Computed values

Calculations on a B–Mg defect pair (B$_{Ga}$–Mg$_{Ga}$) in hexagonal GaN (charge 0, spin 1/2, about C1 symmetry, nucleus: Ga with 4 N at 1.92 to 1.94 Å, 1.94 Å from the atom with the most spin) with PBEsol on HSE06 geometries (remark: the isotropic part lacks core polarization) yield an isotropic hyperfine parameter a(⁶⁹Ga) of -77.1 MHz and an anisotropic part (A∥ − a$_{iso}$)/2 of the ⁶⁹Ga hyperfine interaction of 3.15 MHz.

Calculations on a Be–Be defect pair (Be$_{Ga}$–Be$_{Ga}$) in β-Ga$_{2}$O$_{3}$ (C2/m) (charge -1, spin 1/2, on the Ga site with 4 O at a mean 1.84 Å and the Ga site with 4 O at a mean 1.84 Å, about Cs symmetry, nucleus: Ga with 6 O at 1.92 to 2.21 Å, 4.41 Å from the atom with the most spin, mean of 2 alike) with DD-PBE0 on HSE06 geometries (remark: the isotropic part lacks core polarization) yield an isotropic hyperfine parameter a(⁶⁹Ga) of -1.53 MHz and an anisotropic part (A∥ − a$_{iso}$)/2 of the ⁶⁹Ga hyperfine interaction of 0.51 MHz.